1. ZnGaAl2 (P4/mmm), (210) slab: r2SCAN+rVV10 work function φ 4.36 eV
2. tetragonal TlF (P4/nmm): DFT-HSE06 (remark: or more) smallest HSE06-calculated vertical energy distance from the hole band to the next band near the VB edge 3.00 eV
3. CuHg2InTe4 (I-42m): DFT-HSE06 mean atomic volume 32.8 Å^3/atom
4. NaPd3HgPb4 (P6/mmm): DFT-r2SCAN mean atomic volume 25.0 Å^3/atom
5. CsTl3Sn4S6 (P2_1), (10-1) slab: r2SCAN+rVV10 γ_surf 0.36 J m⁻²
6. LaAsO4 (I4_1/amd), temperature: 300: DFT-r2SCAN κL,c(300 K) from DFT (r2SCAN) + phonon BTE 11.74 W m⁻¹ K⁻¹
7. ZnBeO2 (I-42d), temperature: 300: Boltzmann equation in r2SCAN average lattice thermal conductivity at 300 K from the Boltzmann transport equation with r2SCAN 26.70 W m⁻¹ K⁻¹, smallest principal value of the lattice thermal conductivity tensor at 300 K from the Boltzmann transport equation with r²SCAN 23.43 W m⁻¹ K⁻¹, κL,max/κL,min at 300 K (r2SCAN, BTE) 1.21, r2SCAN Boltzmann-equation mean phonon linewidth relative to frequency at 300 K 0.90 %, relative coherence contribution to the lattice thermal conductivity at 300 K (BTE, r2SCAN) 1.14 %
8. ordered Ge0.5Si0.5O2 (Cmmm): DFT-HSE06 calculated direct gap Eg^dir 5.39 eV, calculated fundamental gap including spin–orbit effects 5.39 eV, D_calc 5.37 g cm⁻³, decomposition energy (negative if stable) 113 meV/atom
9. TiTaReOs (R-3m), (12-38) slab: DFT-r2SCAN γ_surf 3.54 J m⁻²
10. ScTe (Fm-3m): DFT-r2SCAN modulus of rigidity 33 GPa, E 84 GPa
11. Mg2Au (P6_222): DFT-r2SCAN net magnetization 0.00 Bohr magnetons per atom
12. Ta2W3Si10 (I4/mmm): DFT-r2SCAN net magnetization 0.00 Bohr magnetons per atom